H_i in the interface region of Al₂O₃ on In-terminated InAs(001), 0.9 Å into the amorphous Al2O3 from interface 2, the lower cation-terminated (001) face of InAs against Al2O3, bonded to 1 O at charge +1, bonded to 1 Al at charge -1 by HSE06 (remark: one site in one model; one charge is only metastable; includes a wider rearrangement of the stack; not converged with the cell's size; its depth differs with its charge; this method missed its lab check) → +1/-1 trap level above the InAs valence band edge 1.61 eV, trap level (+1/-1) below E_C of InAs -1.37 eV, +1/-1 trap level above the valence band edge of amorphous Al₂O₃ 3.48 eV, thermodynamic transition level (+1/-1), energy below the conduction band minimum of amorphous Al₂O₃ 1.96 eV
In on As's site near the interface of HfO2 on In-terminated InAs(001), 5.0 Å into the InAs from interface 2, the lower cation-terminated (001) face of InAs against HfO2, at a site bonded to 4 In by r2SCAN (remark: one site in one model; one charge is only metastable; includes a wider rearrangement of the stack; its depth differs with its charge; the same calculation in HSE06 missed its lab check) → +4/+3 trap level above the InAs valence band edge -0.17 eV, +4/+1 trap level above the InAs valence band edge -0.31 eV